Simulation summary

substitutional Ru at a site 4.5 Å below the Pd(111) surface was studied in r²SCAN+rVV10 on rescaled rev-vdW-DF2 geometries (remark: the same calculation in rev-vdW-DF2 missed its lab check on pure metals), where its Ru_Pd defect formation energy with chemical potentials from solid Ru and solid Pd equals 0.56 eV.
Within r²SCAN+rVV10 on rescaled rev-vdW-DF2 geometries, Mg in place of one Si atom 0.5 Å below the Si-terminated tetragonal MoSi2(112) surface (remark: the same calculation in rev-vdW-DF2 missed its lab check on pure metals) is found to have a Mg_Si defect formation energy with chemical potentials from solid Mg and solid Si of -0.08 eV and an energy of the impurity at this site relative to the same kind of site 4.4 Å deep (negative means more stable here) of -1.52 eV.
Zr in place of one Sc atom 0.2 Å below the Al/Sc-terminated Al3Sc(111) surface was studied in rev-vdW-DF2 (remark: this method missed its lab check on pure metals), where its Zr_Sc defect formation energy with chemical potentials from solid Zr and solid Sc equals -0.20 eV and its energy of the impurity at this site relative to the same kind of site 4.9 Å deep (negative means more stable here) equals -0.03 eV.
Within PBEsol on r²SCAN geometries, substitutional Si on the Mo site in amorphous MoN (arithmetic mean over sites) (remark: not checked against measurements; a learned potential made the glass) is found to have a formation energy of the substitutional atom, bulk Si and Mo references of 0.49 eV.
In in place of one Al atom 1.1 Å below the Al-terminated Al3Ti(110) surface was studied in rev-vdW-DF2 (remark: this method missed its lab check on pure metals), where its In-on-Al defect formation energy E_f (chemical potentials: gas-phase InH3 − 3/2 H2 for In, elemental solid for Al) equals -1.63 eV.
P in place of one Mo atom 4.4 Å below the Mo(110) surface was studied in BEEF-vdW on rescaled rev-vdW-DF2 geometries (remark: the same calculation in rev-vdW-DF2 missed its lab check on pure metals), where its P-on-Mo defect formation energy E_f (chemical potentials: gas-phase PH3 − 3/2 H2 for P, elemental solid for Mo) equals -0.05 eV.
Within r²SCAN+rVV10 on rescaled rev-vdW-DF2 geometries, N substituting for one Zr atom at a depth of 1.1 Å in Si-terminated ZrSi2(021) (axes c < a < b, N relaxes off the site) (remark: the same calculation in rev-vdW-DF2 missed its lab check on pure metals; metastable, as a structure with a displaced host atom lies lower) is found to have a N-on-Zr defect formation energy E_f (chemical potentials: gas-phase NH3 − 3/2 H2 for N, elemental solid for Zr) of 3.70 eV and an energy of the impurity at this site relative to the same kind of site 4.6 Å deep (negative means more stable here) of -1.05 eV.
Within RPBE on rescaled rev-vdW-DF2 geometries, N substituting for one Ni atom at a depth of 0.5 Å in Ni/Si-terminated NiSi(111) (unit cell with b < a < c, N leaves the site during geometry optimization) (remark: the same calculation in rev-vdW-DF2 missed its lab check on pure metals) is found to have an energy to replace one nickel atom with nitrogen, referred to gaseous NH3 less 3/2 H2 and to ferromagnetic solid nickel of 1.10 eV and an energy of the impurity at this site relative to the same kind of site 4.0 Å deep (negative means more stable here) of -1.75 eV.
Ni_Ti in TiSi2(111) (C54 phase, Si-terminated, site depth 1.8 Å) (shortest axis a, longest axis c) was studied in BEEF-vdW on rescaled rev-vdW-DF2 geometries (remark: the same calculation in rev-vdW-DF2 missed its lab check on pure metals; the clean surface is partly reconstructed), where its substitutional defect formation energy E_f (μ_Ni from ferromagnetic bulk Ni, μ_Ti from bulk Ti) equals 1.60 eV and its energy of the impurity at this site relative to the same kind of site 4.7 Å deep (negative means more stable here) equals -0.36 eV.
Within rev-vdW-DF2, substitutional Br at a top-layer Si site of the Si-terminated PtSi(011) surface (unit cell with b < a < c, Br leaves the site during geometry optimization) (remark: this method missed its lab check on pure metals; metastable, as the impurity lies lower away from the site) is found to have a reaction energy for substituting Br for Si, consuming HBr(g) and yielding ½ H2(g) and Si(s) of -0.45 eV and an energy of the impurity at this site relative to the same kind of site 5.1 Å deep (negative means more stable here) of -3.59 eV.
Within r²SCAN+rVV10 on rescaled rev-vdW-DF2 geometries, Cu substituting for one Co atom at a depth of 3.8 Å in Si-terminated CoSi2(111) (remark: the same calculation in rev-vdW-DF2 missed its lab check on pure metals; the thin clean slab is slightly more stable with its upper planes slid) is found to have a substitution energy of Cu for Co relative to solid Cu and ferromagnetic bulk Co of 1.17 eV.
Within rev-vdW-DF2, substitutional Al at a site 4.4 Å below the W(110) surface (remark: this method missed its lab check on pure metals) is found to have an Al_W defect formation energy with chemical potentials from solid Al and solid W of 0.08 eV.
Within BEEF-vdW on rescaled rev-vdW-DF2 geometries, substitutional In at a site 2.5 Å below the Cu(110) surface (remark: the same calculation in rev-vdW-DF2 missed its lab check on pure metals) is found to have an In-on-Cu defect formation energy E_f (chemical potentials: gas-phase InH3 − 3/2 H2 for In, elemental solid for Cu) of -1.61 eV and an energy of the impurity at this site relative to the same kind of site 3.7 Å deep (negative means more stable here) of 0.03 eV.
substitutional In at a lattice site 3.9 Å below the stepped Ru(10-15) surface was studied in rev-vdW-DF2 (remark: this method missed its lab check on pure metals), where its In-on-Ru defect formation energy E_f (chemical potentials: gas-phase InH3 − 3/2 H2 for In, elemental solid for Ru) equals -1.15 eV.
Within rev-vdW-DF2, substitutional Cl at a top-layer Si site of the Si-terminated Mo3Si(110) surface (off-site relaxation of Cl) (remark: this method missed its lab check on pure metals) is found to have a reaction energy for substituting Cl for Si, consuming HCl(g) and yielding ½ H2(g) and Si(s) of 0.49 eV and an energy of the impurity at this site relative to the same kind of site 3.2 Å deep (negative means more stable here) of -4.51 eV.
Within RPBE on r²SCAN geometries, substitutional Rh on the W site in amorphous W64B20N16 (arithmetic mean over sites) (remark: not checked against measurements; a learned potential made the glass) is found to have a formation energy of the substitutional atom, bulk Rh and W references of -0.22 eV.
Within rev-vdW-DF2, one Cl atom replacing one Al atom 5.8 Å under the Al-terminated (100) face of RuAl (remark: this method missed its lab check on pure metals) is found to have a reaction energy for substituting Cl for Al, consuming HCl(g) and yielding ½ H2(g) and Al(s) of 4.74 eV.
Within r²SCAN+rVV10 on rescaled rev-vdW-DF2 geometries, Cl in place of one N atom 0.8 Å below the N-terminated ε-TaN(10-11) surface (off-site relaxation of Cl) (remark: the same calculation in rev-vdW-DF2 missed its lab check on pure metals; metastable, as the impurity lies lower away from the site) is found to have a substitution energy (Cl taken from gaseous HCl minus ½ H2, N returned to gaseous NH3 minus 3/2 H2) of -0.14 eV and an energy of the impurity at this site relative to the same kind of site 4.8 Å deep (negative means more stable here) of -6.02 eV.
substitutional Mo on the Zr site in amorphous Cu50Zr50 (arithmetic mean over sites) was studied in PBEsol on r²SCAN geometries (remark: not checked against measurements; a learned potential made the glass; only 1 site gave a value), where its formation energy of the substitutional atom, bulk Mo and Zr references equals 0.99 eV.
Within r²SCAN+rVV10 on rescaled rev-vdW-DF2 geometries, the MnP-type RhSi(011) slab in which one Rh atom 3.3 Å below the Si-terminated surface is replaced by B (unit cell with b < a < c, B leaves the site during geometry optimization) (remark: the same calculation in rev-vdW-DF2 missed its lab check on pure metals) is found to have a B-on-Rh defect formation energy E_f (chemical potentials: gas-phase BH3 − 3/2 H2 for B, elemental solid for Rh) of 2.69 eV.
Within RPBE on r²SCAN geometries, substitutional Cu on the Ti site in amorphous Ru50Ti50 (arithmetic mean over sites) (remark: not checked against measurements; a learned potential made the glass; only 1 site gave a value) is found to have a formation energy of the substitutional atom, bulk Cu and Ti references of 0.97 eV.
Ga substituting for one Co atom at a depth of 0.1 Å in Co/Si-terminated CoSi(100) was studied in rev-vdW-DF2 (remark: this method missed its lab check on pure metals; the clean slab may be magnetic), where its energy to replace one cobalt atom with gallium, referred to gaseous GaH3 less 3/2 H2 and to ferromagnetic solid cobalt equals -1.16 eV.
the Ni_Si defect in the first atomic layer of Si-terminated t-WSi2(112) was studied in rev-vdW-DF2 (remark: this method missed its lab check on pure metals; metastable, as the impurity lies lower away from the site), where its substitutional defect formation energy E_f (μ_Ni from ferromagnetic bulk Ni, μ_Si from bulk Si) equals 0.62 eV and its energy of the impurity at this site relative to the same kind of site 4.4 Å deep (negative means more stable here) equals -0.79 eV.
the NiAl(110) slab with one Ge atom substituted at the Ni site 0.2 Å below its Al/Ni-terminated surface (off-site relaxation of Ge) was studied in BEEF-vdW on rescaled rev-vdW-DF2 geometries (remark: the same calculation in rev-vdW-DF2 missed its lab check on pure metals), where its substitution energy of Ge for Ni relative to solid Ge and ferromagnetic bulk Ni equals 0.57 eV and its energy of the impurity at this site relative to the same kind of site 4.2 Å deep (negative means more stable here) equals -1.92 eV.
Zn substituting for one Ni atom at a depth of 0.7 Å in Si-terminated NiSi2(111) (off-site relaxation of Zn) was studied in BEEF-vdW on rescaled rev-vdW-DF2 geometries (remark: the same calculation in rev-vdW-DF2 missed its lab check on pure metals), where its substitution energy of Zn for Ni relative to solid Zn and ferromagnetic bulk Ni equals 1.81 eV and its energy of the impurity at this site relative to the same kind of site 3.8 Å deep (negative means more stable here) equals -1.16 eV.
I in place of one Al atom 5.5 Å below the Al-terminated γ-TiAl(110) surface (indices of the four-atom cell) was studied in rev-vdW-DF2 (remark: this method missed its lab check on pure metals), where its reaction energy for substituting I for Al, consuming HI(g) and yielding ½ H2(g) and Al(s) equals 2.16 eV.
one Mg atom in Rh(110) (substitutional site, top surface layer) was studied in rev-vdW-DF2 (remark: this method missed its lab check on pure metals), where its Mg_Rh defect formation energy with chemical potentials from solid Mg and solid Rh equals -1.92 eV and its energy of the impurity at this site relative to the same kind of site 5.2 Å deep (negative means more stable here) equals -1.13 eV.
Within r²SCAN+rVV10 on rescaled rev-vdW-DF2 geometries, B substituting for one Ta atom at a depth of 0.8 Å in Si-terminated TaSi2(10-12) (off-site relaxation of B) (remark: the same calculation in rev-vdW-DF2 missed its lab check on pure metals; a host atom moved far off its site; metastable, as the impurity lies lower away from the site) is found to have a B-on-Ta defect formation energy E_f (chemical potentials: gas-phase BH3 − 3/2 H2 for B, elemental solid for Ta) of 2.41 eV.
Within r²SCAN+rVV10 on rescaled rev-vdW-DF2 geometries, the Al-terminated (001) surface of θ-CuAl2 with one first-layer Al atom replaced by O (off-site relaxation of O) (remark: the same calculation in rev-vdW-DF2 missed its lab check on pure metals; metastable, as the impurity lies lower away from the site) is found to have an E_sub (O from H2O(g) − H2(g), Al to Al(s)) of -0.85 eV and an energy of the impurity at this site relative to the same kind of site 4.7 Å deep (negative means more stable here) of -0.28 eV.
one N atom in Ti(0001) (substitutional site, top surface layer) (off-site relaxation of N) was studied in rev-vdW-DF2 (remark: this method missed its lab check on pure metals; magnetic, but relaxed without spin), where its N-on-Ti defect formation energy E_f (chemical potentials: gas-phase NH3 − 3/2 H2 for N, elemental solid for Ti) equals -1.79 eV and its energy of the impurity at this site relative to the same kind of site 4.5 Å deep (negative means more stable here) equals -1.18 eV.
F substituting for one Si atom at a depth of 5.4 Å in Sc-terminated ScSi(010) (axes c < a < b, F relaxes off the site) was studied in BEEF-vdW on rescaled rev-vdW-DF2 geometries (remark: the same calculation in rev-vdW-DF2 missed its lab check on pure metals), where its reaction energy for substituting F for Si, consuming HF(g) and yielding ½ H2(g) and Si(s) equals 0.33 eV.
Within r²SCAN+rVV10 on rescaled rev-vdW-DF2 geometries, Ru substituting for one Nb atom at a depth of 0.7 Å in Si-terminated NbSi2(10-12) (remark: the same calculation in rev-vdW-DF2 missed its lab check on pure metals) is found to have a Ru_Nb defect formation energy with chemical potentials from solid Ru and solid Nb of -0.18 eV and an energy of the impurity at this site relative to the same kind of site 4.1 Å deep (negative means more stable here) of -0.96 eV.